First-principles data

crystal & space group & case & functional & remark & specific surface energy [J/m^2] \\
\hline
Ta$_{4}$NbC$_{4}$ & I4/m & (001) face, 8.9-Å-thick slab & GGA-PBEsol & - & 2.1 \\
In$_{2}$SnSe & I$\bar{4}$2d & (110) face, 9.0-Å-thick slab & r²SCAN & - & 0.4 \\
Y$_{2}$PtIn & P4/mmm & (110) face, 12.5-Å-thick slab & HSE & doubtful: it includes the strain energy of another functional's geometry & 1.0 \\
KIrS$_{2}$ & R$\bar{3}$m & (11$\bar{2}$0) face, 9.3-Å-thick slab & GGA-PBEsol & - & 1.0 \\
Ca$_{2}$AuGe$_{2}$ & C2/m & (010) face, 6.6-Å-thick slab & GGA-PBEsol & - & 1.1 \\
GaO & Immm & (010) surface, 7.9 Å film & HISS & doubtful: it includes the strain energy of another functional's geometry & 0.5 \\
Ba$_{2}$Au$_{6}$ZnGa & R$\bar{3}$m & (11$\bar{2}$0) face, 10.3-Å-thick slab & GGA-PBEsol & - & 0.7 \\
Pb4CdS5 & I4/m & (100) surface, 9.2 Å film & MS-PBEl & doubtful: it includes the strain energy of another functional's geometry & 0.2 \\
YAgAl & P$\bar{6}$2m & (10$\bar{1}$0) face, 12.4-Å-thick slab & vdW-DF3-opt2 & doubtful: it includes the strain energy of another functional's geometry & 1.4 \\
ordered In$_{0.5}$Ga$_{1.5}$NAs & R3m & (11$\bar{2}$0) face, 9.1-Å-thick slab & r²SCAN & - & -0.1 \\
TiCuB & Cmcm & (001) face, 7.5-Å-thick slab & r²SCAN & - & 2.9 \\
HfTiAuN & Cmcm & (001) face, 4.3-Å-thick slab & GGA-PBEsol & - & 1.8 \\
Fe$_{2}$UCSi & Cmcm & (100) facet, 3.7 Å thick & r²SCAN & doubtful: it includes the strain energy of another functional's geometry & 2.5 \\
Ag2Zn8Ga & C2/m & (001) surface, 19.0 Å film & HISS & doubtful: it includes the strain energy of another functional's geometry & 0.9 \\
L21 UNi$_{2}$In & - & (110) face, 4.5-Å-thick slab & GGA-PBEsol & - & 1.5 \\
HfMoN$_{2}$ & Pnma & (010) face, 6.0-Å-thick slab & r2SCAN+SOC & doubtful: it includes the strain energy of another functional's geometry & 2.4 \\
α-TiAu & - & (100) face, 9.9-Å-thick slab & r2SCAN+SOC & - & 2.0 \\
TaZn8 & I4/mmm & (100) surface, 4.1 Å film & r²SCAN & - & 1.2 \\
ScNi3Ga2 & P63/mmc & (10-10) surface, 10.5 Å film & HSE & doubtful: it includes the strain energy of another functional's geometry & 2.0 \\
TiCuAl & P$\bar{6}$m2 & (11$\bar{2}$0) face, 6.3-Å-thick slab & r2SCAN+rVV10 & - & 2.2 \\
Hf$_{6}$In$_{2}$N & P$\bar{3}$m1 & (0001) face, 5.1-Å-thick slab & GGA-PBEsol & - & 1.8 \\
Y$_{6}$PdCu$_{5}$ & Cmmm & (010) face, 21.8-Å-thick slab & HISS & doubtful: it includes the strain energy of another functional's geometry & 1.2 \\
Ir5Co4 & I4/mmm & (100) surface, 7.8 Å film & r2SCAN+rVV10 & not the ground state; doubtful: it includes the strain energy of another functional's geometry & 3.1 \\
HfNb$_{2}$Si$_{2}$ & P4/mbm & (101) face, 10.8-Å-thick slab & GGA-PBEsol & - & 2.8 \\
Ti$_{2}$Pd$_{2}$Sn & R$\bar{3}$m & (0001) face, 14.2-Å-thick slab & HSE & doubtful: it includes the strain energy of another functional's geometry & 1.9 \\
RuAl$_{12}$ & Im$\bar{3}$ & (001) face, 11.2-Å-thick slab & HSE & doubtful: it includes the strain energy of another functional's geometry & 1.2 \\
Ag$_{4}$SiSe$_{4}$ & Cm & (010) face, 13.2-Å-thick slab & MACE-MPA-0 (machine-learned potential) & - & 0.2 \\
Pt$_{3}$Ni$_{2}$Au & P4/mmm & (110) face, 3.9-Å-thick slab & r²SCAN & doubtful: it includes the strain energy of another functional's geometry & 2.0 \\
MnFe$_{8}$ & I4/mmm & (110) face, 11.8-Å-thick slab & GGA-PBEsol & - & 2.9 \\
CaHOF & Pmn2$_{1}$ & (100) face, 10.6-Å-thick slab & DFT-LDA & - & 1.0 \\
Zn$_{6}$S$_{5}$Se & C2 & (100) face, 5.7-Å-thick slab & DFT-LDA & doubtful: it includes the strain energy of another functional's geometry & 0.7 \\
CaPdCuGa$_{2}$ & I$\bar{4}$m2 & (100) face, 4.2-Å-thick slab & HISS & doubtful: it includes the strain energy of another functional's geometry & 1.0 \\